Calculated properties

## amorphous In-Ga-O with In:Ga = 1:1, O atom (bonded to 2 In and 2 Ga at 1.87 to 2.48 Å), defect-free quenched configuration #1
r2SCAN with semicore states results
remark: such values missed their lab check; a learned potential made the glass
NQCC C_Q for ¹⁷O: -3.22 MHz